With OFR2, we obtain for CaZnO2 [P21/m] (at 2 GPa) a theoretical smallest direct gap of 2.398 eV. With PBEsol, we obtain for MnTcF6 [Fm-3m] (spins ferromagnetic) a lattice constant a of 7.994 Å, a density of 3.469 g/cm³ and a mean distance to the nearest neighbour of 1.951 Å. Calculations on CrRuFe₂ [P4/mmm, No. 123] (uniaxial ε_[110] = +2.4%, ε_⊥ = 0) with PBEsol (remark: doubtful) yield a mean distance to the nearest neighbour of 2.509 Å, a shortest distance from Fe to its first shell of neighbours of 2.509 Å and a longest distance from Fe to its first shell of neighbours of 2.569 Å. Calculations on C₁₈H₄I₄N₄S₄ [P1̄, No. 2] (P = 4 GPa) with rVV10 yield a hole mass (harmonic mean over directions) of 1.612 m_e. Calculations on Lu₄Sc₂IrO₁₂ [P1, No. 1] with HSE12s yield a magnetic moment of 0.16 μB per atom. With mBEEF, we obtain for Ni₃Al₂ [P4/mbm, No. 127] (P = 6 GPa) a theoretical band gap of 0.00 eV. With WC, we obtain for MgCo₆GaC₂ [Fm3̄m, No. 225] (AFM stacking of FM (111) layers) a density of states within about 0.2 eV of the Fermi level of 0.817 states/eV per atom and a largest spin moment on one atom of 0.000 μB. With TPSS, we obtain for BAl₂P₂As [P3m1, No. 156] a hole mass (harmonic mean over directions) of 0.325 m_e.